{"formula": "monoclinic zirconia", "case": "Ge_Zr center, μ_tot(q = -1) = 1 μB, μ_tot(q = -2) = 0 μB", "xc": "HISS", "remark": "one charge is never the lowest (negative U); such barriers missed their lab check, and real ones can be far lower", "classical capture barrier from the configuration-coordinate curves (electron capture at charge -1) [eV]": 0.13, "Marcus capture barrier (electron capture at charge -1) [eV]": 0.10}
{"formula": "c-silicon", "case": "Al_Si–V_Si complex, μ_tot(q = +1) = 0 μB, μ_tot(q = 0) = 1 μB", "xc": "HSE06", "remark": "from an extrapolated curve; such barriers missed their lab check, and real ones can be far lower", "classical capture barrier from the configuration-coordinate curves (electron capture at charge +1) [eV]": 2.15}
{"formula": "monoclinic IGZO", "sg": "P2/m, No. 10", "case": "S_O center, no cation disorder, O site with first shell of 3 In + 1 Zn at mean distance 2.12 Å, net spin moment 0 μB in charge state +4 and 1 μB in charge state +3", "xc": "DD-r2SCAN", "remark": "it has rearranged away from the named sites; one charge is never the lowest (negative U); an unsure charge correction; such barriers missed their lab check, and real ones can be far lower", "classical capture barrier from the configuration-coordinate curves (hole capture at charge +3) [eV]": 0.02}
{"formula": "monoclinic HfO2", "sg": "P21/c", "case": "Os on Hf's site, net spin 0 μB at charge -2 and 1 μB at charge -3", "xc": "HISS", "remark": "a lower electronic state was found; one charge is never the lowest (negative U); one vibration describes it poorly; the carrier changes its orbital on the way; such barriers missed their lab check, and real ones can be far lower", "classical capture barrier from the configuration-coordinate curves (electron capture at charge -2) [eV]": 1.61}